{"formula": "Sr₂PtZn", "sg": "P2₁/m", "xc": "r²SCAN", "absorption of a small sphere in water (400 to 700 nm) [μm²/μm³]": 30, "absorption of a small sphere in water (700 to 1350 nm) [μm²/μm³]": 9.6}
{"formula": "SmCuAl", "sg": "P-62m", "xc": "r²SCAN", "absorption of a small sphere in water (400 to 700 nm) [μm²/μm³]": 16, "absorption of a small sphere in water (700 to 1350 nm) [μm²/μm³]": 5.2}
{"formula": "Pd₂Pt₃B₂", "sg": "C2/m", "xc": "r²SCAN", "absorption of a small sphere in water (400 to 700 nm) [μm²/μm³]": 20, "absorption of a small sphere in water (700 to 1350 nm) [μm²/μm³]": 5.4}
{"formula": "Sr₃BiSe₄", "sg": "I4/mmm", "xc": "r²SCAN+rVV10", "absorption of a small sphere in water (400 to 700 nm) [μm²/μm³]": 8.4, "absorption of a small sphere in water (700 to 1350 nm) [μm²/μm³]": 30}
{"formula": "La₂RhGe₆", "sg": "P-3m1", "xc": "r²SCAN", "absorption of a small sphere in water (400 to 700 nm) [μm²/μm³]": 11, "absorption of a small sphere in water (700 to 1350 nm) [μm²/μm³]": 3.5}
{"formula": "CePdSn", "sg": "Pnma", "xc": "r²SCAN", "absorption of a small sphere in water (400 to 700 nm) [μm²/μm³]": 18, "absorption of a small sphere in water (700 to 1350 nm) [μm²/μm³]": 6.1}
{"formula": "Ca₂Pd₃CuGe₄", "sg": "P-4m2", "xc": "r²SCAN", "absorption of a small sphere in water (400 to 700 nm) [μm²/μm³]": 37, "absorption of a small sphere in water (700 to 1350 nm) [μm²/μm³]": 4.0}
{"formula": "Ca2Pd12P7", "sg": "P-3", "xc": "r²SCAN", "absorption of a small sphere in water (400 to 700 nm) [μm²/μm³]": 22, "absorption of a small sphere in water (700 to 1350 nm) [μm²/μm³]": 5.8}